Compound, Space group, Functional, Result
Zr3NiPtAuZn3, #174, r2SCAN meta-GGA, g(E_F) 0.57 per eV per atom
Mg16TaAl12, #217, r2SCAN meta-GGA, electric field gradient V_zz at Ta 0.00 ×10²¹ V/m²; electric field gradient V_zz at Al -0.54 ×10²¹ V/m²; EFG asymmetry parameter η at the Al site 0.78; magnitude of the Al quadrupole coupling constant 1.92 MHz; highest nuclear quadrupole resonance frequency of aluminum 0.526 MHz